{"compound": "TiNi2Cu", "space_group": "Pmmn", "system": "(010) top surface, current in that plane and perpendicular to [100], single crystal with fully diffuse surfaces, with the a axis shorter than b", "method": "r2SCAN + a Boltzmann size-effect model", "remark": "not checked against measurements; its bulk resistivity comes from a calculation that missed its lab check", "thin-film resistivity at 295 K (5 nm thick) [μΩ cm]": 55.2, "thin-film resistivity at 295 K (10 nm thick) [μΩ cm]": 41.3, "thin-film resistivity at 295 K (20 nm thick) [μΩ cm]": 34.2}
{"compound": "orthorhombic Mg2Cu", "space_group": "Fddd, #70", "system": "(110)-oriented top face, current direction [1-10], single-crystalline, specularity p = 0, setting with a < b < c", "method": "r2SCAN + a Boltzmann size-effect model", "remark": "not checked against measurements; its bulk resistivity comes from a calculation that missed its lab check", "thin-film resistivity at 295 K (5 nm thick) [μΩ cm]": 16.0, "thin-film resistivity at 295 K (10 nm thick) [μΩ cm]": 11.8, "thin-film resistivity at 295 K (20 nm thick) [μΩ cm]": 9.27}
{"compound": "hexagonal ScRu2", "space_group": "P6_3/mmc, #194", "system": "no grain boundaries, completely diffuse surface scattering, orientation average", "method": "PBEsol + a Boltzmann size-effect model", "remark": "not checked against measurements; its bulk resistivity comes from a calculation that missed its lab check", "thin-film resistivity at 295 K (5 nm thick) [μΩ cm]": 70.2, "thin-film resistivity at 295 K (10 nm thick) [μΩ cm]": 64.2, "thin-film resistivity at 295 K (20 nm thick) [μΩ cm]": 61.4, "thin-film resistivity at 295 K (50 nm thick) [μΩ cm]": 59.8}
{"compound": "hexagonal close-packed rhenium", "system": "no grain boundaries, completely diffuse surface scattering, orientation average", "method": "PBEsol + a Boltzmann size-effect model", "remark": "the lattice has imaginary phonons at 295 K in one or more functionals", "thin-film resistivity at 295 K (5 nm thick) [μΩ cm]": 18.9, "thin-film resistivity at 295 K (10 nm thick) [μΩ cm]": 15.7, "thin-film resistivity at 295 K (20 nm thick) [μΩ cm]": 14.1, "thin-film resistivity at 295 K (50 nm thick) [μΩ cm]": 13.1}
{"compound": "rhombohedral LaNi2Si", "space_group": "R-3m, #166", "system": "J ⟂ [11-20] within the (0001) surface plane, single crystal, Fuchs-Sondheimer-type diffuse surfaces with p = 0", "method": "r2SCAN + a Boltzmann size-effect model", "remark": "not checked against measurements; its bulk resistivity comes from a calculation that missed its lab check", "thin-film resistivity at 295 K (5 nm thick) [μΩ cm]": 16.7, "thin-film resistivity at 295 K (10 nm thick) [μΩ cm]": 14.4, "thin-film resistivity at 295 K (20 nm thick) [μΩ cm]": 13.2}
{"compound": "cubic Li2PdIn", "space_group": "F-43m, #216", "system": "no grain boundaries, completely diffuse surface scattering, orientation average", "method": "r2SCAN + spin-orbit coupling + a Boltzmann size-effect model", "remark": "not checked against measurements; its bulk resistivity comes from a calculation that missed its lab check", "thin-film resistivity at 295 K (5 nm thick) [μΩ cm]": 16.9, "thin-film resistivity at 295 K (10 nm thick) [μΩ cm]": 12.7, "thin-film resistivity at 295 K (20 nm thick) [μΩ cm]": 10.5, "thin-film resistivity at 295 K (50 nm thick) [μΩ cm]": 9.19}
{"compound": "AlB2-type ScB2", "space_group": "P6/mmm", "system": "(11-20) top surface, current along [0001], single crystal with fully diffuse surfaces", "method": "r2SCAN + a Boltzmann size-effect model", "remark": "not checked against measurements; its bulk resistivity comes from a calculation that missed its lab check", "thin-film resistivity at 295 K (5 nm thick) [μΩ cm]": 19.0, "thin-film resistivity at 295 K (10 nm thick) [μΩ cm]": 14.2, "thin-film resistivity at 295 K (20 nm thick) [μΩ cm]": 11.5}
{"compound": "hexagonal CaCu5", "space_group": "P6/mmm, #191", "system": "J ∥ [0001] on (11-20), single crystal, Fuchs-Sondheimer-type diffuse surfaces with p = 0", "method": "r2SCAN + a Boltzmann size-effect model", "remark": "not checked against measurements; its bulk resistivity comes from a calculation that missed its lab check", "thin-film resistivity at 295 K (5 nm thick) [μΩ cm]": 8.81, "thin-film resistivity at 295 K (10 nm thick) [μΩ cm]": 6.35, "thin-film resistivity at 295 K (20 nm thick) [μΩ cm]": 5.05}